monoclinic Al$_7$BN$_8$ in Cm, Re$_{B}$, an ordered alloy by DFT (r2SCAN) (remark: the spin is unsure) -> local magnetic moment on the Re atom in charge state +3, within its PAW sphere 0.73 Bohr magnetons, local magnetic moment on the Re atom in charge state +2, within its PAW sphere 1.50 Bohr magnetons, local magnetic moment on the Re atom in charge state +1, within its PAW sphere 0.80 Bohr magnetons, local magnetic moment on the Re atom in charge state -2, within its PAW sphere 1.32 Bohr magnetons